Computed values

a mean-field microkinetic model on rev-vdW-DF2 (worse than guessing on published processes) predicts that thermal ALD of CuAl on Al/Cu-terminated η2-CuAl(001) (axes b < c < a) from [Cu(Me-amd)]2, then Al(C2H5)3 (doses: 10 Pa for 2 s then 100 Pa for 10 s, with 5 s purges, Me-amd: N,N'-dimethylacetamidinate) (remark: this model missed its lab check; growth from the precursor alone may be false; the precursor already loosens a ligand as it lands; the model has no sink for the precursor's carbon, so any that stays limits growth; unlimited, CVD-like growth from an endless supply of gas, off the film's composition, with solid C favoured; the amount may depend on the film's assumed reach; the co-reactant alone keeps depositing its own metal) has a net Al atom uptake per ALD cycle at 400 °C of 2000 atoms/nm² and a net Cu atom uptake per ALD cycle at 400 °C of 80 atoms/nm². rev-vdW-DF2 predicts that the dissociation of Al(N(CH3)2)2(Me-amd)* into Al(N(CH3)2)2* and Me-amd* on Al/Ru-terminated RuAl(110) (Me-amd: N,N'-dimethylacetamidinate) (remark: this method puts whole depositions too far uphill) has a ΔE_r (each adsorbed species calculated separately) of -0.19 eV. r2SCAN+rVV10 gives the band of the symmetric Si-O stretch of O bonded to C and Si (mixed with the symmetric Si-O stretch of O bonded to two Si; one mode per cell) at the reacting site after the step O-H* + SiPh(OMe)3 → O-SiPh(OMe)2* + MeOH on amorphous SiO2 surface with 4.1 OH groups per nm² (1.5 nm² cell) (remark: such values missed their lab check in r2SCAN+rVV10; one small patch, and a learned potential made the glass; the product may have lower forms) a harmonic wavenumber of 785 cm^-1. hybrid DFT (HSE06) predicts that Na on Al's site in wurtzite AlN (space group P63mc) (charge -1, spin 1/2, about Cs symmetry, nucleus: Al with 4 N at 1.87 to 1.91 Å, 1.91 Å from the atom with the most spin) has a ²⁷Al C_Q of 6.28 MHz, a η of 0.29, a spin density integrated over the atom's Voronoi cell of 0.000 electrons, a l = 0 projected spin population in the atom's PAW sphere of -0.003 electrons, a p-projected spin magnetization within the atom's PAW sphere of -0.005 electrons and an integrated d spin density inside the atomic PAW sphere of 0.004 electrons. G0W0@ωB97X-D3(BJ)//ωB97X-D3(BJ) gives gaseous Co(SiCl3)(CO)4 (name: tetracarbonyl(trichlorosilyl)cobalt) (remark: not checked against measurements) an ionisation energy of occupied level 19, counted from the highest, degenerate levels grouped of 25.1 eV, an ionisation energy of occupied level 20, counted from the highest, degenerate levels grouped of 26.2 eV and an ionisation energy of occupied level 21, counted from the highest, degenerate levels grouped of 35.5 eV. DFT (r2SCAN) gives a free-standing 2.98 nm thick (001) film of TiSi2 (space group Fddd) (with a the shortest axis and c the longest, 14 atomic layers, with 5.1 F atoms/nm² adsorbed in an ordered layer on the top face, 300 K, current along [1-10], by projection on atomic spheres) a fraction of the ballistic conductance carried by layer 12 from the top (Ti/Si) of 6.4 %, a fraction of the ballistic conductance carried by layer 13 from the top (Ti/Si) of 5.9 % and a fraction of the ballistic conductance carried by layer 14 from the top (Ti/Si) of 10.5 %. harmonic transition-state theory on rev-vdW-DF2 predicts that Rh(acac)(CO)2* → Rh(acac)(CO)* + CO* on Rh(111) with 15.9 Zn per nm² preadsorbed (1.57 nm² cell, acac: acetylacetonate) (remark: this method missed its lab check on clean surfaces' barriers; may be too fast, as any rise to the separated fragments isn't counted) has a 200 °C forward rate constant, log10(k/s⁻¹) of 5.3, a 300 °C forward rate constant, log10(k/s⁻¹) of 6.6, a 400 °C forward rate constant, log10(k/s⁻¹) of 7.6 and a log10 of the reaction probability per gas-surface collision at 300 °C of -3.8. PBEsol on r2SCAN+rVV10 geometries gives a wurtzite GaN(0001) film sandwiched between N-terminated VN(111) electrodes under short-circuit conditions (8 cation planes thick, rock-salt VN strained to fit the film, abrupt single-domain model) (remark: the same calculation in r2SCAN+rVV10 missed its lab check; an electrode reconstructed; sensitive to spin; includes any change in the interface's bonding) a change in electron Schottky barrier height on polarization reversal (P away from minus toward the electrode) of -0.24 eV. PBEsol on HSE06 geometries predicts that a substitutional gold impurity neighboring a substitutional tellurium impurity in c-Si (charge 0, spin 1/2, about Cs symmetry, nucleus: Si with 4 Si at 2.36 to 2.37 Å, 5.9 Å from the atom with the most spin, mean of 2 alike) (remark: the isotropic part lacks core polarization) has a ²⁹Si Fermi contact term of -29.4 MHz and a ²⁹Si dipolar hyperfine coupling T (A∥ = a_iso + 2T) of -4.00 MHz. DFT (r2SCAN) predicts that an In atom (bonded to 6 O; to 5 O without the defect; 3.40 Å from the defect) at an O vacancy holding one H (charge -1; as H on metal; the missing O was bonded to 3 Ga; nearest metals Ga at 2.0 Å, Ga at 2.0 Å, Ga at 2.6 Å, In at 3.2 Å and Ga at 3.3 Å) in amorphous indium gallium oxide with an atomic In:Ga ratio of 1:2 (remark: such values missed their lab check, which had only other elements; a learned potential made the glass; metals trap two of the electrons, and in HSE06 such forms are almost never as stable as charge +1) has a ¹¹⁵In quadrupolar coupling constant C_Q of -186 MHz and a quadrupole asymmetry parameter η of 0.47. DD-PBE0 on HSE06 geometries predicts that oxygen-site nitrogen neighboring hafnium-site strontium in ordered Hf0.5Zr0.5O2 (space group Pc, No. 7) (polar orthorhombic phase, Hf and Zr in alternate (001) planes, charge +2, spin 1/2, on the O site with 2 Hf and 1 Zr at a mean 2.11 Å, about C1 symmetry, nucleus: Sr with 7 O at 2.26 to 2.79 Å and 1 N at 2.53 Å, part of the defect, 2.53 Å from the atom with the most spin) has a ⁸⁷Sr quadrupolar coupling constant C_Q of 79.4 MHz and a spin density integrated over the atom's Voronoi cell of 0.004 electrons. r2SCAN+rVV10 predicts that a surface Ni atom (bonded to 4 Si, and to S of the adsorbate; 0.3 Å above the adsorbate-free surface's top heavy atom) beside intact adsorbed BuSH on clean NiSi(010) slab (Miller indices referred to the Pnma cell with b shortest) (coverage 0.89 per nm²) (remark: the thin slab distorts; the surface is metastable, as it has a lower form; at best metastable, as a reacted form is lower) has a minimum bond distance r_min(Ni–Si) of 2.25 Å, a longest Ni–Si bond length of 2.36 Å and a substrate–adsorbate bond distance d(Ni–S) of 2.25 Å. PBEsol on HSE06 geometries gives Cl on O's site next to N on O's site in beta-Ga2O3 (space group C2/m) (charge +1, spin 1/2, on the O site with 3 Ga at a mean 1.91 Å and the O site with 3 Ga at a mean 1.87 Å, about C1 symmetry, nucleus: Ga with 3 O at 1.83 to 1.86 Å and 1 N at 1.90 Å, 1.9 Å from the atom with the most spin) (remark: the isotropic part lacks core polarization) a ⁶⁹Ga isotropic hyperfine coupling of -109 MHz and a ⁶⁹Ga anisotropic hyperfine parameter b (A∥ = a + 2b) of 2.55 MHz. LC-ωPBE-D3(BJ)/SMD//B3LYP-D4 gives the aqueous cleavage of the Si-N bond of Si(NHSiH3)2(NH2)-NHSiH3 (a cluster model of silicon nitride) by F⁻ with NH4⁺ (3 further explicit waters, etchant at 1 mol/L, its parts already together, an alternative to the lowest path found, associative path) (remark: this method missed its lab check; ωB97M-V's Si-N barriers are far below those from measured etch rates) a ΔG‡ at 25 °C (maximum rise in G from the reactants or any prior minimum) of 53.3 kJ mol⁻¹. harmonic transition-state theory on r2SCAN+rVV10//rev-vdW-DF2 predicts that the reaction Ru(CH3)Cp(CO)2* → Ru(cyclo[CCHCHCHCH])(CH3)(CO)2* + H* on Ru(0001) precovered with 10.1 O per nm² (1.59 nm² cell) (remark: the same calculation in rev-vdW-DF2 missed its lab check on clean surfaces' barriers; any barrier to entering the layer is left out; may be too fast, as any rise to the separated fragments isn't counted) has a log10 of the reactive sticking coefficient at 300 °C, neglecting site blocking by the layer of -2.7. DFT (r2SCAN) gives gallium-site indium neighboring the hydrogen interstitial in wurtzite GaN (space group P63mc, No. 186) (charge -1, atom: Ga with 1 H at 1.84 Å and 4 N at 1.95 to 2.01 Å, 1.8 Å from the defect) a ground-state Bader charge of Ga of 1.63 e and a Ga Bader charge variation ΔQ with respect to the perfect lattice of 0.02 e. transition-state theory on r2SCAN+rVV10 predicts that an isolated H adatom on Mo(100) (remark: this method missed its lab check on barriers; the search for paths was incomplete; the slab's magnetism may be an artefact; the prefactor is assumed, and may be tenfold off) has a rate constant k_hop(25 °C) per path, easiest direction of 2.1e+08 s⁻¹, a rate constant k_hop(100 °C) per path, easiest direction of 2.1e+09 s⁻¹, a rate constant k_hop(250 °C) per path, easiest direction of 3.1e+10 s⁻¹ and a rate constant k_hop(400 °C) per path, easiest direction of 1.5e+11 s⁻¹. PBEsol on HSE06 geometries gives an O vacancy with added N (charge -1; 0.1 Å into the amorphous In3GaZn2O8 from the interface; nearest its centre are N at 0.0 Å, Al at 1.8 Å and Ga at 1.9 Å) in a stack of amorphous Al2O3 on amorphous In3GaZn2O8 (remark: atoms' shifts narrowly missed their lab check; one small model of the interface) a mean initial-state O 1s core-level shift (CLS) in binding energy due to the defect for 2 atoms at 3.3 Å from its centre of -0.15 eV, a defect-induced initial-state ΔE_B(O 1s) for one atom at a distance of 3.7 Å from the defect center of -0.19 eV and a defect-induced initial-state ΔE_B(O 1s) for one atom at a distance of 4.0 Å from the defect center of 0.02 eV. DFT (r2SCAN) gives an O atom (bonded to 3 In and 1 Ga; 2.61 Å from the defect) at an O vacancy with one H 3.6 Å away (charge -1; as H on metal; the missing O was bonded to 3 In and 1 Ga; the metals nearest to the vacant site are Ga at 1.3 Å, In at 1.7 Å, In at 2.6 Å, In at 2.6 Å and In at 3.7 Å) in amorphous In-Ga oxide (In:Ga = 3:1) (remark: such values missed their lab check; a learned potential made the glass; metals trap two of the electrons, and in HSE06 such forms are almost never as stable as charge +1) a ¹⁷O NMR quadrupolar coupling parameter C_Q of 2.73 MHz and a quadrupole asymmetry parameter η of 0.62. DFT (r2SCAN) predicts that an O atom (bonded to 1 In and 3 Zn; 2.75 Å from the defect) (the lower in coupling of 2 such) at an O vacancy holding two H (charge 0; as two H on metals; the missing O was bonded to 4 Zn; nearest metals Zn at 1.9 Å, Zn at 1.9 Å, Zn at 2.3 Å, Zn at 2.4 Å and Zn at 3.1 Å) in amorphous indium zinc oxide with an atomic In:Zn ratio of 1:5 (remark: such values missed their lab check; a learned potential made the glass) has a ¹⁷O NMR quadrupolar coupling parameter C_Q of -2.44 MHz and a quadrupole asymmetry parameter η of 0.58. r2SCAN+rVV10 predicts that tetragonal (P42/nmc) Hf0.5Zr0.5O2 with Sn on 6.25% of the cation sites (clamped to the polar phase's (001) plane at -2% biaxial strain, in its own lowest orientation, one quasi-random Hf15Zr15Sn2O64 cell) has an effective coordination of Sn atoms of 5.6, an effective coordination of Hf atoms of 6.1 and a mean interatomic distance from Hf to its bonded neighbors of 2.109 Å. a mean-field microkinetic model on optB88-vdW//rev-vdW-DF2 (worse than guessing on published processes) predicts that thermal ALD of CuAl2 on Al/Cu-terminated θ-CuAl2(101) from Cu(hfac)2, then Al(CH3)3, then H2 (doses: 10 Pa for 2 s then 100 Pa for 10 s then 100 Pa for 10 s, with 5 s purges, hfac: hexafluoroacetylacetonate) (remark: this model missed its lab check; the precursor already loosens a ligand as it lands; the model has no sink for the precursor's carbon, so any that stays limits growth; saturation is unsure, as dense layers rebuild the surface; no growth of CuAl2, with solid C favoured; that may be false, as this functional puts deposition too far uphill) has a net Al atom uptake per ALD cycle at 300 °C of 0.019 atoms/nm² and a net Cu atom uptake per ALD cycle at 300 °C of 0.015 atoms/nm². transition-state theory on PBEsol with r2SCAN+rVV10's prefactor gives a single cobalt adatom on Ta(110) whose surface layer is a quarter Cu (remark: not checked against measurements; the adatom is metastable, as it's lower once it enters or rearranges the surface; functionals disagree on its spin; the added element's arrangement is assumed) a rate constant k_hop(25 °C) per path, easiest direction of 0.015 s⁻¹, a rate constant k_hop(100 °C) per path, easiest direction of 12 s⁻¹, a rate constant k_hop(250 °C) per path, easiest direction of 27000 s⁻¹ and a rate constant k_hop(400 °C) per path, easiest direction of 1.9e+06 s⁻¹. transition-state theory with Eckart tunneling on r2SCAN-D4//ωB97X-D3(BJ) gives GeClF3 + HF → GeF4 + HCl (gas-phase protonolysis) (remark: the same calculation in ωB97M-V missed its lab check on rates) a log10(k_∞/cm³ molecule⁻¹ s⁻¹) at 100 °C of -23.2, a log10(k_∞/cm³ molecule⁻¹ s⁻¹) at 200 °C of -21.1, a log10(k_∞/cm³ molecule⁻¹ s⁻¹) at 300 °C of -19.7 and a log10(k_∞/cm³ molecule⁻¹ s⁻¹) at 400 °C of -18.7.